## V₆GaSb (Pm-3, no. 200), Mössbauer signal from 121Sb nuclei
DFT (r2SCAN) results
Sb Mössbauer isomer shift with respect to InSb: 3.38 mm/s
electric quadrupole interaction parameter eQV_zz for antimony: -0.24 mm/s
electric field gradient (EFG) V_zz at antimony nuclei: 0.54 ×10²¹ V/m²
asymmetry parameter η of the Sb EFG tensor: 0.27

## Ni₃Fe₂Sb(PO₄)₆ (R3, no. 146), Mössbauer signal from 121Sb nuclei
DFT (r2SCAN) results
Sb Mössbauer isomer shift with respect to InSb: 9.32 mm/s
electric quadrupole interaction parameter eQV_zz for antimony: -0.03 mm/s
electric field gradient (EFG) V_zz at antimony nuclei: 0.063 ×10²¹ V/m²
asymmetry parameter η of the Sb EFG tensor: 0.00

## PdSb₂O₄ (P4/ncc, no. 130), Mössbauer signal from 121Sb nuclei
DFT (r2SCAN) results
Sb Mössbauer isomer shift with respect to InSb: -3.70 mm/s
electric quadrupole interaction parameter eQV_zz for antimony: 15.82 mm/s
electric field gradient (EFG) V_zz at antimony nuclei: -36.1 ×10²¹ V/m²
asymmetry parameter η of the Sb EFG tensor: 0.47

## K₂NaSbCl₆ (P2₁/c, no. 14), Mössbauer signal from 121Sb nuclei
r2SCAN+rVV10 results
Sb Mössbauer isomer shift with respect to InSb: -10.90 mm/s
electric quadrupole interaction parameter eQV_zz for antimony: 0.40 mm/s
electric field gradient (EFG) V_zz at antimony nuclei: -0.91 ×10²¹ V/m²
asymmetry parameter η of the Sb EFG tensor: 0.94

## Tl3ThSb3Se8 (R-3m), 121Sb Mössbauer spectrum
r2SCAN+rVV10 results
Sb Mössbauer isomer shift with respect to InSb: -7.88 mm/s
electric quadrupole interaction parameter eQV_zz for antimony: -1.20 mm/s
electric field gradient (EFG) V_zz at antimony nuclei: 2.74 ×10²¹ V/m²
asymmetry parameter η of the Sb EFG tensor: 0.16

## La3Sb2Se (P-3m1), 121Sb Mössbauer spectrum
r2SCAN+rVV10 results
Sb Mössbauer isomer shift with respect to InSb: 1.13 mm/s
electric quadrupole interaction parameter eQV_zz for antimony: -0.55 mm/s
electric field gradient (EFG) V_zz at antimony nuclei: 1.25 ×10²¹ V/m²
asymmetry parameter η of the Sb EFG tensor: 0.00

## ZrTaSb (I4/mmm), 121Sb Mössbauer spectrum
DFT (r2SCAN) results
Sb Mössbauer isomer shift with respect to InSb: 2.62 mm/s
electric quadrupole interaction parameter eQV_zz for antimony: -0.03 mm/s

## Ba₂AcSbO₆ (R-3, no. 148), Mössbauer signal from 121Sb nuclei
DFT (r2SCAN) results
Sb Mössbauer isomer shift with respect to InSb: 7.96 mm/s
electric quadrupole interaction parameter eQV_zz for antimony: -0.04 mm/s
electric field gradient (EFG) V_zz at antimony nuclei: 0.087 ×10²¹ V/m²
asymmetry parameter η of the Sb EFG tensor: 0.00

## RbBa2SbO5 (Immm), 121Sb Mössbauer spectrum
DFT (r2SCAN) results
Sb Mössbauer isomer shift with respect to InSb: 7.36 mm/s
electric quadrupole interaction parameter eQV_zz for antimony: -7.66 mm/s
electric field gradient (EFG) V_zz at antimony nuclei: 17.5 ×10²¹ V/m²
asymmetry parameter η of the Sb EFG tensor: 0.29

## Sr6BiSb2P (P21/c), 121Sb Mössbauer spectrum
r2SCAN+rVV10 results
Sb Mössbauer isomer shift with respect to InSb: 1.09 mm/s
electric quadrupole interaction parameter eQV_zz for antimony: 2.62 mm/s
electric field gradient (EFG) V_zz at antimony nuclei: -5.98 ×10²¹ V/m²
asymmetry parameter η of the Sb EFG tensor: 0.59

## Rb₂AgSbS₄ (P2₁/c, no. 14), Mössbauer signal from 121Sb nuclei
r2SCAN+rVV10 results
Sb Mössbauer isomer shift with respect to InSb: 2.42 mm/s
electric quadrupole interaction parameter eQV_zz for antimony: -1.44 mm/s
electric field gradient (EFG) V_zz at antimony nuclei: 3.28 ×10²¹ V/m²
asymmetry parameter η of the Sb EFG tensor: 0.70

## Ni9AlSb2 (P4/mmm), 121Sb Mössbauer spectrum
DFT (r2SCAN) results
Sb Mössbauer isomer shift with respect to InSb: 2.89 mm/s
electric quadrupole interaction parameter eQV_zz for antimony: -1.05 mm/s
electric field gradient (EFG) V_zz at antimony nuclei: 2.40 ×10²¹ V/m²
asymmetry parameter η of the Sb EFG tensor: 0.00

## CaRuSb (P4/nmm, no. 129), Mössbauer signal from 121Sb nuclei
DFT (r2SCAN) results
Sb Mössbauer isomer shift with respect to InSb: 2.24 mm/s
electric quadrupole interaction parameter eQV_zz for antimony: 2.04 mm/s
electric field gradient (EFG) V_zz at antimony nuclei: -4.66 ×10²¹ V/m²
asymmetry parameter η of the Sb EFG tensor: 0.00

## LaSbO₃ (P2₁/m, no. 11), Mössbauer signal from 121Sb nuclei
r2SCAN+rVV10 results
Sb Mössbauer isomer shift with respect to InSb: -0.58 mm/s
electric quadrupole interaction parameter eQV_zz for antimony: 15.86 mm/s
electric field gradient (EFG) V_zz at antimony nuclei: -36.2 ×10²¹ V/m²
asymmetry parameter η of the Sb EFG tensor: 0.06

## La4Rh7Sb6 (Im-3m), 121Sb Mössbauer spectrum
DFT (r2SCAN) results
Sb Mössbauer isomer shift with respect to InSb: 1.03 mm/s
electric quadrupole interaction parameter eQV_zz for antimony: -5.51 mm/s
electric field gradient (EFG) V_zz at antimony nuclei: 12.6 ×10²¹ V/m²
asymmetry parameter η of the Sb EFG tensor: 0.00

## K₃SbSe₃S (R3c, no. 161), Mössbauer signal from 121Sb nuclei
r2SCAN+rVV10 results
Sb Mössbauer isomer shift with respect to InSb: 1.93 mm/s
electric quadrupole interaction parameter eQV_zz for antimony: 0.85 mm/s
electric field gradient (EFG) V_zz at antimony nuclei: -1.93 ×10²¹ V/m²
asymmetry parameter η of the Sb EFG tensor: 0.00